DFT results

According to r²SCAN, BaZnSi3 (No. 107) (on the lattice of BaZnAl3) has a density of states within about 0.2 eV of the Fermi energy of 0.407 states/eV per atom, an unscreened plasma energy averaged over polarisation directions of 5.767 eV, an intraband plasma frequency ω_p (E ∥ ab) of 6.933 eV, a (ρλ)_avg over directions of 13.97 10⁻¹⁶ Ω m² and a (ρλ)_ab of 9.923 10⁻¹⁶ Ω m². According to OFR2, Sr2NiGe (No. 160) has a density of states within about 0.2 eV of the Fermi energy of 0.881 states/eV per atom and an average v_F of 2.542 10⁵ m/s. At the vdW-DF2 level, PtNi3 (No. 166) (+4.5% shear strain between [1-100] and [0001]) shows a density of states within about 0.2 eV of the Fermi energy of 1.702 states/eV per atom, an average v_F of 2.448 10⁵ m/s, a spin polarisation near the Fermi level of -75.63 %, a largest atomic spin magnetic moment of 0.705 μB, an energy difference ΔE with respect to the unstrained lattice of 5.409 meV per atom and a shear stress of 2.891 GPa. According to HSE06, CoNiCuAl2 (No. 156) (+4.5% shear strain between [0001] and [1-100]) has a density of states within about 0.2 eV of the Fermi energy of 0.372 states/eV per atom, an energy difference ΔE with respect to the unstrained lattice of 4.039 meV per atom and a shear stress of 2.197 GPa. According to PBEsol, HfNiBi (No. 216) (-1.5% biaxial strain in the (110) plane) has a density of states within about 0.2 eV of the Fermi energy of 0.574 states/eV per atom, an average v_F of 4.854 10⁵ m/s, an energy difference ΔE with respect to the unstrained lattice of 4.694 meV per atom and a half-trace of the in-plane stress tensor (compression negative) of -2.600 GPa. At the WC level, Hf2W (No. 139) shows a density of states within about 0.2 eV of the Fermi energy of 1.425 states/eV per atom and an average v_F of 3.365 10⁵ m/s. According to HSE06, SrZn5 (No. 191) has a density of states within about 0.2 eV of the Fermi energy of 0.403 states/eV per atom. According to HSE06, CaNiPb (No. 129) has a density of states within about 0.2 eV of the Fermi energy of 0.561 states/eV per atom.